Task: estimate the r2SCAN result for La2Co2Si2C (C2/m).
Answer: intraband plasma frequency 2.59 eV, rms Fermi velocity ⟨v_F²⟩^(1/2) 3.03 ×10⁵ m/s, λ × ρ0 24.4 ×10⁻¹⁶ Ω m², ħω_p,min 1.80 eV, largest intraband plasma frequency 3.02 eV and ρλ product along the best axis 18.0 ×10⁻¹⁶ Ω m²

Q: What does r2SCAN give for tetracobalt nitride (Co4N) (Pm-3m)?
A: The intraband plasma frequency is 3.64 eV, the rms Fermi velocity ⟨v_F²⟩^(1/2) is 2.30 ×10⁵ m/s, the λ × ρ0 is 10.4 ×10⁻¹⁶ Ω m² and the current spin polarisation P is 1 %.

Q: What does r2SCAN give for La2CoInGa (P4/mmm)?
A: The intraband plasma frequency is 3.36 eV, the rms Fermi velocity ⟨v_F²⟩^(1/2) is 4.65 ×10⁵ m/s, the λ × ρ0 is 22.1 ×10⁻¹⁶ Ω m², the ħω_p,min is 2.80 eV, the largest intraband plasma frequency is 3.61 eV and the ρλ product along the best axis is 19.2 ×10⁻¹⁶ Ω m².

Task: estimate the r2SCAN+rVV10 result for Rb4Pu3HfSe8 (R-3m).
Answer: intraband plasma frequency 0.43 eV, rms Fermi velocity ⟨v_F²⟩^(1/2) 0.62 ×10⁵ m/s, λ × ρ0 207 ×10⁻¹⁶ Ω m², ħω_p,min 0.28 eV, largest intraband plasma frequency 0.48 eV and ρλ product along the best axis 157 ×10⁻¹⁶ Ω m²

Q: What does r2SCAN give for Y3Rh2PtSn3 (P-62m)?
A: The intraband plasma frequency is 3.53 eV, the rms Fermi velocity ⟨v_F²⟩^(1/2) is 4.54 ×10⁵ m/s, the λ × ρ0 is 19.8 ×10⁻¹⁶ Ω m², the ħω_p,min is 2.67 eV, the largest intraband plasma frequency is 4.82 eV and the ρλ product along the best axis is 11.0 ×10⁻¹⁶ Ω m².

Task: estimate the r2SCAN result for Cs2UTe3O12 (R-3m).
Answer: intraband plasma frequency 1.97 eV, rms Fermi velocity ⟨v_F²⟩^(1/2) 5.26 ×10⁵ m/s, λ × ρ0 66.6 ×10⁻¹⁶ Ω m², ħω_p,min 0.54 eV, largest intraband plasma frequency 2.38 eV and ρλ product along the best axis 45.5 ×10⁻¹⁶ Ω m²

Task: estimate the r2SCAN result for BaLaRu2Ge2 (P4mm).
Answer: intraband plasma frequency 2.33 eV, rms Fermi velocity ⟨v_F²⟩^(1/2) 2.94 ×10⁵ m/s, λ × ρ0 27.5 ×10⁻¹⁶ Ω m², ħω_p,min 2.30 eV, largest intraband plasma frequency 2.38 eV and ρλ product along the best axis 24.9 ×10⁻¹⁶ Ω m²

Q: What does r2SCAN give for La2HfZrP4 (P2/m)?
A: The intraband plasma frequency is 4.49 eV, the rms Fermi velocity ⟨v_F²⟩^(1/2) is 6.70 ×10⁵ m/s, the λ × ρ0 is 17.0 ×10⁻¹⁶ Ω m², the ħω_p,min is 4.31 eV, the largest intraband plasma frequency is 4.61 eV and the ρλ product along the best axis is 16.2 ×10⁻¹⁶ Ω m².